First-principles data

r²SCAN predicts that Co3Al4 (I4/mmm) (+1.5% biaxial strain in the (001) plane) (remark: doubtful) has an atomic orbital magnetic moment (most magnetic element) of 0.044 μB, a ΔE vs. the undeformed cell of 3.508 meV per atom and a mean in-plane stress (negative in compression) of 2.975 GPa.
DFT-LDA gives Co2AlCu (P4mm, no. 99) an atomic orbital magnetic moment (most magnetic element) of 0.055 μB.